CaPtGa6 (P4/mmm) / MS-PBEl / heat of formation: -0.51 eV atom⁻¹